Calculated properties

bare monoclinic HfO2(-111), Al atom (bonded to 3 C, and to O of the surface) of intact adsorbed AlMe3, coverage 0.76 per nm²; r2SCAN on r2SCAN+rVV10 geometries; Al Bader charge (ground state): 2.34 e; Q_Bader of Al (final state, incl. core-hole charge): 2.48 e; number of electrons gained by the adsorbate on core-hole formation from Bader analysis, which overestimates the charge transfer: 0.21
bare wurtzite ZnO(10-10) surface, Cl atom (bonded to Hf, and to Zn of the surface; one of 4 alike) of intact adsorbed HfCl4, coverage 0.75 per nm²; HSE06 ΔSCF on r2SCAN+rVV10 geometries (remark: not checked against measurements); E_B(Cl 2p3/2) − E_B(Cl 2p3/2, Cl bonded to Hf in HfCl4 gas): -1.78 eV
a-InGaZnO4 (6.9 OH/nm²), band of the symmetric C-H stretch of CH3 bonded to Sn (2 modes per cell) at the reacting site after the step O-SnMe3* + H2O → O-SnMe2(OH)* + CH4 (earlier: SnMe4 binds at O-H and loses Me as CH4), 1.2 nm² cell; DFT (PBEsol) (remark: such values missed their lab check in r2SCAN+rVV10; one small patch, and a learned potential made the glass; another conformer than in r2SCAN+rVV10; the product may have lower forms); intensity-weighted mean harmonic frequency: 2932 1/cm
the reactant complex of the gas-phase ligand exchange SiF3CH3 + Al(CH3)3 → SiF2(CH3)2 + Al(CH3)2F, singlet; ωB97X-D3(BJ); d(Al–F) for the bond formed by the reaction: 2.18 Å; Mayer bond order of the Al–F bond formed in the reaction: 0.19
α-cristobalite SiO2(101) with 4.9 single silanols per nm², W atom (in F4H3N2W; bonded to 4 F and 2 N, and to O of the surface) of the adsorbed product of the step O-WF5* + N2H4 → O-WF4(NHNH2)* + HF (earlier: WF6 binds at O-H and loses F as HF), coverage 0.61 per nm²; r2SCAN on r2SCAN+rVV10 geometries (remark: the product may have lower forms; less sure, as electrons probably drifted into a level that the hole pulls down); Q_Bader of W (final state, incl. core-hole charge): 2.97 e; number of electrons gained by the adsorbate on core-hole formation from Bader analysis, which overestimates the charge transfer: 0.34
pristine Ga-O bond near the interface of non-crystalline SiO2 on β-Ga2O3(-201), 0.0 Å into the β-Ga2O3 from interface 1, total charge 0, reaction: Ga-O + NH3 → Ga-NH2 + H-O; r2SCAN+rVV10 (remark: one path at one site in one model; not checked against measurements); energy of the initial state with respect to the neutral site plus free NH3: 0.01 eV; apparent activation energy relative to the separated neutral site and gas-phase NH3: 0.73 eV; final-state energy relative to the isolated neutral site and gas-phase NH3: 0.36 eV
interstitial H in amorphous In-Ga-Mg-O with an In:Ga:Mg atomic ratio of 1:1:1; r2SCAN meta-GGA (remark: a learned potential made the glass; not checked against measurements; the RPA puts such levels lower in energy; some of its traps are shallow in r2SCAN, and may ionise in a larger cell); spread (1σ) of the +1/-1 defect transition level over sites: 0.21 eV; site-to-site standard deviation of the +1/-1 thermodynamic transition level, allowing any energy-lowering hop in each charge state: 0.18 eV
In-Ga-Zn oxide (amorphous, 3:2:1 metal atomic ratio), O atom (of a hydroxyl; neighbours Ga at 2.04 Å (which has 5 O), Zn at 2.19 Å (5 O), In at 2.21 Å (7 O); H at 0.974 Å; 0.97 Å from the defect) at interstitial H (charge +1; as a hydroxyl; nearest metals Zn at 2.3 Å, Ga at 2.4 Å, In at 2.6 Å, Ga at 3.0 Å and In at 3.0 Å); r2SCAN with a full core hole (remark: such values missed their lab check; a learned potential made the glass); chemical shift of the O K absorption edge onset vs. the same atom with the defect absent: 1.90 eV; centre-of-gravity shift of the O K-edge absorption spectrum with respect to the same atom in the defect-free cell: 0.91 eV